Simulation summary

| formula | symmetry | theory | formation energy from the elements [eV atom⁻¹] |
|---|---|---|---|
| orthorhombic CaLa$_2$CuAl$_3$Ge$_2$ | Amm2 | r2SCAN | -0.61 |